Simulation summary

ScNiRhZn in F-43m was studied in r²SCAN, where its ε2 at 3 eV excluding the intraband (Drude) term equals 13 and its ε2 at 5 eV excluding the intraband (Drude) term equals 11.
Mg4Pt2InGe in P-6m2 was studied in r²SCAN, where its ε2 at 3 eV excluding the intraband (Drude) term equals 11 and its ε2 at 5 eV excluding the intraband (Drude) term equals 6.8.